Calculated properties

At the r2SCAN-D4//ωB97X-D3(BJ) level, the gas-phase dissociative electron attachment e⁻ + FeCpCl(CO) → FeCp(CO) + Cl⁻ (remark: not checked against measurements; a ground state's spin is unsure) shows a thermochemical threshold energy at 0 K of -0.09 eV.
According to PBE0-D3(BJ)//ωB97X-D3(BJ), the gas-phase dissociative electron attachment e⁻ + SiF2(NEtMe) → SiF2 + NEtMe⁻ (remark: not checked against measurements) has a thermochemical threshold energy at 0 K of 1.60 eV.
At the PBE0-D3(BJ) level, the gas-phase reaction Ta((CH3)3CN)(N(CH3)2)3 → Ta((CH3)3CN)(N(CH3)2)2 + N(CH3)2 (remark: not checked against measurements) shows a reaction enthalpy at 298 K of 369.6 kJ/mol and a reaction entropy at 298 K and 1 bar of 214 J/(mol K).
At the B3LYP-D4/C-PCM level, Si-O bond cleavage in Si(OH)3-OH by H3PO4 in aqueous solution (3 additional explicit H₂O, etchant at 1 mol L⁻¹, associative reaction path) (remark: this method missed its lab check) shows a Gibbs energy rise at 25 °C (between the two points that set ωB97M-V's barrier) of 61.4 kJ/mol.